Calculated properties

At the GGA-PBEsol level, LaIrGe (P213, No. 198) shows a bulk elastic modulus of 114 GPa.
According to PET-OMat-S (machine-learned potential), BaZn2Bi2 (P-3m1) has a bulk elastic modulus of 32 GPa.